{"compound": "C10H14O4Pt", "space_group": "P-1", "system": "-2.4% biaxial strain in the (001) plane, other dimensions held", "method": "rVV10", "m_e* [m_0]": 2.63}
{"compound": "Sc3Al3WO12", "space_group": "R3", "method": "PBEsol", "remark": "doubtful", "m_e* [m_0]": 4.48}
{"compound": "Ba3SrGe2O6", "space_group": "P-3m1", "method": "rMS-RPBEl", "m_e* [m_0]": 0.77}
{"compound": "Rb2HfClBr5", "space_group": "No. 107", "method": "rSCAN", "remark": "doubtful", "m_e* [m_0]": 1.58}
{"compound": "Ag2CdGeS3Te", "space_group": "No. 6", "method": "r2SCAN", "m_e* [m_0]": 0.13}
{"compound": "ordered Zn0.5Cd0.5Te", "space_group": "No. 115", "system": "+1.5% uniaxial strain along [110]", "method": "PBEsol", "m_e* [m_0]": 0.07}
{"compound": "In3Al2P3Sb2", "space_group": "Imm2", "system": "+0.5% uniaxial strain along [100]", "method": "PBEsol", "m_e* [m_0]": 0.07}
{"compound": "beta-Li3N", "system": "+1.5% shear strain between [11-20] and [1-100]", "method": "r2SCAN", "m_e* [m_0]": 0.35}
{"compound": "C10H8I2N2Ni", "space_group": "No. 15", "method": "TASK", "remark": "doubtful", "m_e* [m_0]": 3.82}
{"compound": "Zn6MnO8", "space_group": "Fm-3m", "method": "PBEsol", "m_e* [m_0]": 0.25}
{"compound": "BeCd3S4", "space_group": "No. 121", "system": "+2% uniaxial strain along [110]", "method": "PBEsol", "m_e* [m_0]": 0.17}
{"compound": "Ga4AlAsN6", "space_group": "No. 146", "method": "r2SCAN", "m_e* [m_0]": 0.31}